| Crystal | System | Theory | Remark | Adiabatic electron affinity [eV] |
|---|---|---|---|---|
| gaseous AuCl(PH3) | name: chloro(phosphine)gold | CCSD(T)//ωB97X-D3(BJ) | not checked against measurements; the ion may have a lower form; this method's vertical and adiabatic electronic energies are in an impossible order, so at least one is poor | 0.23 |